DFT results

## octafluorocyclobutane adsorbed on amorphous SiO2 with 4.1 Si-CH3 per nm², coverage 0.69 per nm², intact
HSE06-D3//r2SCAN+rVV10 results
remark: not checked against measurements; one small patch, and a learned potential made the glass
adsorption energy E_ads (negative = exothermic): -0.28 eV

## Al(acac)(CH3)2 on the Ni(111) surface, acac: acetylacetonate
rev-vdW-DF2 results
remark: this method missed its lab check; some starts fell apart, so it may be short-lived
E_ads (negative if bound): -1.32 eV
energy of formation from Al(s), CH4(g), H2O(g) and H2(g): 3.35 eV

## N adatom on clean W(110), 0.88 adsorbates per nm²
RPA@PBEsol//r2SCAN+rVV10 results
remark: not checked against measurements; the RPA's k-mesh may be too coarse
adsorption energy E_ads (negative = exothermic): -6.52 eV

## adsorbed HfCl4 on Si(111):OH with every surface Si site bearing one OH, adsorbed without dissociation, 0.87/nm²
HSE06-D3//r2SCAN+rVV10 results
remark: not checked against measurements; an idealized termination
adsorption energy E_ads (negative = exothermic): -1.16 eV

## [CH3][N]1[SiH]2[N]([CH3])[C]12[CH3] adsorbed on Ir(111)
RPBE//rev-vdW-DF2 results
remark: the same calculation in rev-vdW-DF2 missed its lab check; a pose with a barely broken bond is lower; some starts fell apart, so it may be short-lived
E_ads (negative if bound): -2.00 eV
energy of formation from CH4(g), NH3(g), SiH4(g) and H2(g): 4.29 eV

## ZnCl2 on the (0001) surface of ruthenium
RPBE//rev-vdW-DF2 results
remark: the same calculation in rev-vdW-DF2 missed its lab check; some starts fell apart, so it may be short-lived
E_ads (negative if bound): -0.80 eV
reaction energy of formation from solid zinc, gaseous HCl and gaseous H2: -1.86 eV

## PO(OMe)3 adsorbed on hydroxylated α-Al2O3(0001), with 15.3 bridging OH per nm², adsorbed without dissociation, 0.73/nm²
RPBE-D3//r2SCAN+rVV10 results
remark: not checked against measurements
adsorption energy E_ads (negative = exothermic): -0.82 eV

## Si-terminated (10-11) slab of hexagonal MoSi2 with adsorbed cyclic CH2CH2CH2CH2CHCH
optB88-vdW//rev-vdW-DF2 results
remark: the same calculation in rev-vdW-DF2 missed its lab check
E_ads (negative if bound): -1.39 eV
formation energy relative to CH4(g) and H2(g): 3.82 eV